HISS run on Pt-Ni-Cu-Al compound Pt2NiCuAl6 (space group P3m1, trigonal), (11-20) face, 8.3 Å film finished: density of states within about 0.2 eV of the Fermi level = 0.278 states/eV per atom
PET-OMat-S (machine-learned potential) run on hafnium zirconium cobalt silicide (HfZrCoSi2) (space group C2/m, monoclinic) (remark: without LO-TO splitting) finished: top optical phonon = 414 cm-1
DFT (LDA) run on radium strontium sulfide (RaSr2S3) (space group P-3m1, trigonal), neutral S vacancy (next to 6 Sr), 24-atom cell, from the pure elements finished: defect formation energy = 4.95 eV
WC run on Ca-Au compound Ca5Au2 (space group P-1, triclinic), Hf incorporated on the Ca sublattice (3-fold site), 1 in 20 finished: density of states within about 0.4 eV of the Fermi level = 0.872 states/eV per atom
TM run on Nb-Fe-Ir compound NbFeIr2 (space group P4/mmm, tetragonal) finished: density of states within about 0.4 eV of the Fermi level = 0.727 states/eV per atom, spin polarisation near the Fermi level = -12.07 %, largest spin moment on one atom = 1.965 μB
DFT (r2SCAN) run on Ba2CrO3F (space group P4/nmm, tetragonal), (100) face, 3.9 Å film finished: electron affinity = 1.04 eV
r2SCAN+D3(BJ)-ATM run on 2H-CuAlO2 (space group P63/mmc), Li substituting for Cu, 1 in 8 finished: substitution energy = -1.86 eV
hybrid DFT (HSE06) run on Pb2Sn4S3Se3 (space group P3m1, trigonal) finished: computed gap between filled and empty levels = 0.148 eV